Computed values

Task: estimate the r2SCAN result for Na₂AgInF₆ (space group R3, #146).
Answer: nearest neighbours (In–F) 2.07 Å, nearest neighbours (Na–F) 2.23 Å and nearest neighbours (Ag–F) 2.36 Å

Q: What does r2SCAN give for Zr₂CoN (space group Cmcm, #63)?
A: The nearest neighbours (Zr–N) is 2.21 Å and the nearest neighbours (Co–Co) is 2.32 Å.

Task: estimate the r2SCAN result for TiNb₂P (space group Cmcm, #63).
Answer: nearest neighbours (Nb–P) 2.53 Å and nearest neighbours (Ti–P) 2.63 Å

Q: What does r2SCAN+U give for CsLiPuO₃ (space group P2₁/m, #11)?
A: The nearest neighbours (Li–O) is 1.91 Å, the nearest neighbours (Pu–O) is 2.12 Å and the nearest neighbours (Cs–O) is 3.16 Å.

Q: What does r2SCAN give for Pr2Zn6Ge3 (space group P-62m)?
A: The nearest neighbours (Zn–Zn) is 2.48 Å, the nearest neighbours (Zn–Ge) is 2.51 Å and the nearest neighbours (Pr–Ge) is 3.15 Å.

Task: estimate the r2SCAN result for BaPtSn₂Ge (space group I4mm, #107).
Answer: nearest neighbours (Pt–Ge) 2.47 Å, nearest neighbours (Pt–Sn) 2.70 Å and nearest neighbours (Ba–Ge) 3.52 Å

Q: What does r2SCAN+rVV10 give for C₁₉H₁₆N₂OS (space group P1, #1)?
A: The nearest neighbours (H–O) is 0.98 Å, the nearest neighbours (H–N) is 1.02 Å, the nearest neighbours (C–H) is 1.08 Å, the nearest neighbours (C–N) is 1.32 Å, the nearest neighbours (C–C) is 1.37 Å and the nearest neighbours (C–S) is 1.68 Å.

Q: What does r2SCAN+rVV10 give for CsMgPO4·6H2O (space group P63mc)?
A: The nearest neighbours (H–O) is 0.99 Å, the nearest neighbours (P–O) is 1.54 Å, the nearest neighbours (Mg–O) is 2.05 Å and the nearest neighbours (Cs–O) is 3.36 Å.

Task: estimate the r2SCAN result for PON (space group P3₂, #145).
Answer: nearest neighbours (P–N) 1.56 Å and nearest neighbours (P–O) 1.58 Å

Task: estimate the r2SCAN result for Li₁₅Si₄ (space group I4̄3d, #220).
Answer: nearest neighbours (Li–Si) 2.62 Å and nearest neighbours (Li–Li) 2.66 Å

Task: estimate the r2SCAN+U result for Ba₂CuZnFe₂F₁₄ (space group C2/c, #15).
Answer: nearest neighbours (Cu–F) 1.91 Å, nearest neighbours (Fe–F) 1.92 Å, nearest neighbours (Zn–F) 2.08 Å and nearest neighbours (Ba–F) 2.64 Å

Task: estimate the r2SCAN result for LiAgCu₂Cl₄ (space group I4̄2m, #121).
Answer: nearest neighbours (Cu–Cl) 2.33 Å, nearest neighbours (Li–Cl) 2.36 Å and nearest neighbours (Ag–Cl) 2.58 Å

Task: estimate the r2SCAN result for V₃IrPt₂ (space group Imma, #74).
Answer: nearest neighbours (V–Ir) 2.65 Å, nearest neighbours (V–Pt) 2.69 Å and nearest neighbours (Pt–Pt) 2.70 Å

Task: estimate the r2SCAN+rVV10 result for AsOBr (space group C2, #5).
Answer: nearest neighbours (As–O) 1.78 Å and nearest neighbours (As–Br) 2.41 Å

Task: estimate the r2SCAN result for PdGa₂Sn (space group P2₁/m, #11).
Answer: nearest neighbours (Pd–Ga) 2.61 Å and nearest neighbours (Pd–Sn) 2.73 Å

Task: estimate the r2SCAN result for CaLaIn₄ (space group F4̄3m, #216).
Answer: nearest neighbours (In–In) 3.06 Å, nearest neighbours (Ca–In) 3.59 Å and nearest neighbours (La–In) 3.59 Å

Q: What does r2SCAN+U give for K2Ba2NpO6 (space group C2/m)?
A: The nearest neighbours (Np–O) is 2.07 Å, the nearest neighbours (Ba–O) is 2.63 Å and the nearest neighbours (K–O) is 2.71 Å.

Q: What does r2SCAN+rVV10 give for CsKSnTe₂Se (space group P1̄, #2)?
A: The nearest neighbours (Sn–Se) is 2.49 Å, the nearest neighbours (Sn–Te) is 2.70 Å, the nearest neighbours (K–Se) is 3.31 Å and the nearest neighbours (Cs–Se) is 3.63 Å.

Q: What does r2SCAN give for LaRhPdIn (space group P3̄m1, #164)?
A: The nearest neighbours (Pd–In) is 2.75 Å, the nearest neighbours (Rh–In) is 2.75 Å and the nearest neighbours (La–Rh) is 2.92 Å.

Task: estimate the r2SCAN result for Sc₃Co₂Ru (space group P4/mmm, #123).
Answer: nearest neighbours (Sc–Co) 2.72 Å and nearest neighbours (Sc–Ru) 2.75 Å

Q: What does r2SCAN give for Y₂Pd₃AgGa₄ (space group P4̄m2, #115)?
A: The nearest neighbours (Pd–Ga) is 2.44 Å, the nearest neighbours (Ag–Ga) is 2.56 Å and the nearest neighbours (Y–Pd) is 3.15 Å.

Q: What does r2SCAN+rVV10 give for Tl₂InPuS₄ (space group P2/m, #10)?
A: The nearest neighbours (In–S) is 2.68 Å, the nearest neighbours (Pu–S) is 2.77 Å and the nearest neighbours (Tl–S) is 3.16 Å.

Q: What does r2SCAN give for LiBiTi₂O₆ (space group R3, #146)?
A: The nearest neighbours (Ti–O) is 1.85 Å, the nearest neighbours (Li–O) is 2.13 Å and the nearest neighbours (Bi–O) is 2.32 Å.

Task: estimate the r2SCAN+rVV10 result for K₂NpS₃ (space group C2/m, #12).
Answer: nearest neighbours (Np–S) 2.72 Å and nearest neighbours (K–S) 3.02 Å